First-principles data

LDA predicts that Ni3S2 in R32 ((11-20) in-plane biaxial strain of +3.6%) has a density of states within about 0.2 eV of the Fermi energy of 0.402 states/eV per atom, an energy difference ΔE with respect to the unstrained lattice of 23.80 meV atom⁻¹ and an average in-plane normal stress (+ tensile, − compressive) of 8.012 GPa.

WC gives Li4Na2HgPb in P4/mmm a density of states within about 0.2 eV of the Fermi energy of 0.425 states/eV per atom.

revPBE predicts that InGa3As2Sb2 in Pm (shear strain of +1.12% between the [001] and [010] directions) (remark: doubtful) has a density of states within about 0.2 eV of the Fermi energy of 0.060 states/eV per atom.

SCAN predicts that CsCl-type CaTl has a density of states within about 0.2 eV of the Fermi energy of 0.425 states/eV per atom and a Fermi velocity averaged over the Fermi surface of 10.45 10⁵ m/s.

GGA-PBE predicts that WP in P-6m2 has a density of states within about 0.2 eV of the Fermi energy of 0.378 states/eV per atom and a Fermi velocity averaged over the Fermi surface of 6.862 10⁵ m/s.

GGA-PBEsol predicts that ZrCr2N3 in I4/mmm (remark: not the ground state) has a density of states within about 0.2 eV of the Fermi energy of 0.488 states/eV per atom, a spin polarisation in the vicinity of the Fermi level of 39.48 %, a G_Hill of 155.0 GPa, a VRH Young's modulus of 383.2 GPa, an elastic constant C11 of 445.6 GPa and an elastic constant C12 of 152.8 GPa.

GGA-PBEsol gives RuNi in R-3m a density of states within about 0.2 eV of the Fermi energy of 1.299 states/eV per atom and a Fermi velocity averaged over the Fermi surface of 3.725 10⁵ m/s.

GGA-PBE predicts that Co2PtSi6 in P-3m1 has a density of states within about 0.2 eV of the Fermi energy of 0.258 states/eV per atom.

LDA predicts that BiVN2F2 in Cmmm (shear strain of +4.5% between the [001] and [100] directions) has a density of states within about 0.2 eV of the Fermi energy of 0.461 states/eV per atom, a spin polarisation in the vicinity of the Fermi level of 41.15 %, a maximum spin magnetic moment on a single atom of 0.947 μB, an energy difference ΔE with respect to the unstrained lattice of 6.589 meV atom⁻¹ and a σ_shear of 3.532 GPa.

GGA-PBE gives TiRu in P4/nmm (in the unit cell of TiCu) a density of states within about 0.2 eV of the Fermi energy of 0.807 states/eV per atom and a Fermi velocity averaged over the Fermi surface of 3.294 10⁵ m/s.

GGA-PBEsol predicts that L12 AuCu3 in Pm-3m (shear strain of +0.75% between the [110] and [001] directions) has a density of states within about 0.2 eV of the Fermi energy of 0.284 states/eV per atom, a Fermi velocity averaged over the Fermi surface of 8.287 10⁵ m/s, an energy difference ΔE with respect to the unstrained lattice of 0.137 meV atom⁻¹ and a σ_shear of 0.576 GPa.

GGA-PBEsol gives TiWCB in R3m a density of states within about 0.2 eV of the Fermi energy of 0.372 states/eV per atom and a Fermi velocity averaged over the Fermi surface of 4.502 10⁵ m/s.

GGA-PBE predicts that Ag in Fm-3m has a density of states within about 0.2 eV of the Fermi energy of 0.275 states/eV per atom, a Fermi velocity averaged over the Fermi surface of 13.90 10⁵ m/s, a G_Hill of 27.84 GPa, a VRH Young's modulus of 75.81 GPa, an elastic constant C11 of 111.3 GPa and an elastic constant C12 of 81.31 GPa. When it is measured, the shear modulus is 28 GPa (fcc), the Young's modulus is 82.7 GPa (293 K, isotropic aggregate), the C11 is 122.2 GPa (single crystal) and the C12 is 90.7 GPa (fcc, single crystal, 298 K).

LDA predicts that AlGaBi2 in P-4m2 has a density of states within about 0.2 eV of the Fermi energy of 0.311 states/eV per atom.

vdW-DF-cx predicts that BaPd2Bi2 in P4/mmm has a density of states within about 0.2 eV of the Fermi energy of 0.448 states/eV per atom.

GGA-PBEsol predicts that Ag6InSn in P4/mmm ((001) in-plane biaxial strain of +3%) has a density of states within about 0.2 eV of the Fermi energy of 0.315 states/eV per atom.